{"compound": "C10H6B2F4N4", "space_group": "C2/m", "system": "at 4 GPa", "method": "DFT-LDA", "remark": "doubtful", "orientationally averaged effective hole mass (harmonic average) [m0]": 3.889}
{"compound": "zinc aluminate spinel", "system": "+1% uniaxial strain along [110], other dimensions held", "method": "r2SCAN meta-GGA", "remark": "doubtful", "orientationally averaged effective hole mass (harmonic average) [m0]": 0.994}
{"compound": "C5RuSe5", "space_group": "C2/c, no. 15", "method": "r2SCAN+rVV10", "orientationally averaged effective hole mass (harmonic average) [m0]": 1.051}
{"compound": "alpha-germanium selenide", "space_group": "Pnma, no. 62", "system": "-1.5% uniaxial strain along [010]", "method": "r2SCAN meta-GGA", "orientationally averaged effective hole mass (harmonic average) [m0]": 0.901}
{"compound": "Al3GaO4", "space_group": "C2", "method": "vdW-DF", "orientationally averaged effective hole mass (harmonic average) [m0]": 1.159}
{"compound": "Sr3VN3", "space_group": "Cmcm", "method": "r2SCAN meta-GGA", "remark": "doubtful", "orientationally averaged effective hole mass (harmonic average) [m0]": 2.271}
{"compound": "15R-silicon carbide", "system": "-0.8% uniaxial strain along [1-100]", "method": "r2SCAN meta-GGA", "orientationally averaged effective hole mass (harmonic average) [m0]": 0.705, "E_strain [meV per atom]": 1.062, "axial stress under uniaxial loading (tensile positive) [GPa]": -4.046, "experimental value": "unstrained SiC (phase not stated): hole mass = 1 m_e (mean value)"}
{"compound": "CaAgTeBr", "space_group": "R-3m, no. 166", "method": "rev-vdW-DF2", "orientationally averaged effective hole mass (harmonic average) [m0]": 0.503}
{"compound": "GaAl3P3As", "space_group": "Pm", "method": "r2SCAN meta-GGA", "orientationally averaged effective hole mass (harmonic average) [m0]": 0.296}
{"compound": "magnesium orthostannate", "space_group": "Cmc21, no. 36", "method": "r2SCAN meta-GGA", "remark": "doubtful", "orientationally averaged effective hole mass (harmonic average) [m0]": 1.749}
{"compound": "BeZnTe2", "space_group": "Pm, no. 6", "method": "r2SCAN meta-GGA", "orientationally averaged effective hole mass (harmonic average) [m0]": 0.339}
{"compound": "B6As5Sb", "space_group": "Pm, no. 6", "system": "-2% biaxial strain in the (100) plane", "method": "GFN1-xTB (tight binding)", "orientationally averaged effective hole mass (harmonic average) [m0]": 0.207, "E_strain [meV per atom]": 12.72, "average in-plane normal stress (+ tensile, − compressive) [GPa]": -7.766}
{"compound": "CsKGe2Sb2", "space_group": "P3m1", "method": "r2SCAN meta-GGA", "orientationally averaged effective hole mass (harmonic average) [m0]": 0.249, "median of the optical transition energies [eV]": 3.137}
{"compound": "zinc-blende cadmium sulfide", "space_group": "F-43m, no. 216", "system": "+3% uniaxial strain along [110]", "method": "mTASK", "orientationally averaged effective hole mass (harmonic average) [m0]": 0.525, "experimental value": "unstrained CdS (P63mc): hole mass = 0.8 m_e (300 K)"}
{"compound": "ZnTe", "space_group": "P6422", "method": "r2SCAN meta-GGA", "orientationally averaged effective hole mass (harmonic average) [m0]": 0.196, "experimental value": "ZnTe (F-43m): hole mass = 0.65 m_e (298 K)"}
{"compound": "SrPb2Te3", "space_group": "P-3m1, no. 164", "method": "r2SCAN meta-GGA", "orientationally averaged effective hole mass (harmonic average) [m0]": 0.267}
{"compound": "Zn2SnSiAs4", "space_group": "I-42m, no. 121", "method": "r2SCAN meta-GGA", "orientationally averaged effective hole mass (harmonic average) [m0]": 0.106}
{"compound": "Cs2N3Cl", "space_group": "P4/mbm, no. 127", "method": "HSE06 hybrid DFT", "remark": "doubtful", "orientationally averaged effective hole mass (harmonic average) [m0]": 2.777}
{"compound": "CH4N2Se", "space_group": "Pnma", "method": "mBJ", "orientationally averaged effective hole mass (harmonic average) [m0]": 1.742}
{"compound": "BaGe3Te4", "space_group": "Pm", "system": "+1.5% biaxial strain in the (100) plane, other dimensions held", "method": "GLLB-SC", "orientationally averaged effective hole mass (harmonic average) [m0]": 0.609}
{"compound": "TlMgSbBr6", "space_group": "P312, no. 149", "method": "GGA-PBEsol", "orientationally averaged effective hole mass (harmonic average) [m0]": 1.678, "Voigt–Reuss–Hill shear modulus [GPa]": 5.97, "modulus of elasticity (Hill average) [GPa]": 15.97, "elastic constant C11 [GPa]": 32.95, "elastic constant C12 [GPa]": 19.21}
{"compound": "BaYLiTe3", "space_group": "Cmcm", "method": "TASK", "orientationally averaged effective hole mass (harmonic average) [m0]": 0.447}
{"compound": "Al3AuO6", "space_group": "P-1, no. 2", "system": "at 2 GPa", "method": "BLYP+D3(BJ)", "orientationally averaged effective hole mass (harmonic average) [m0]": 2.078}
{"compound": "Mg2CdHg2Te5", "space_group": "C2221, no. 20", "method": "r2SCAN meta-GGA", "orientationally averaged effective hole mass (harmonic average) [m0]": 0.229, "energy relative to the ordered C222 structure [meV per atom]": -0.003}